First-principles data

Q: What does HSE06 with spin–orbit coupling give for Al2CaC2 (P-3m1)?
A: The undoped Seebeck coefficient (900 K) is -382 μV/K.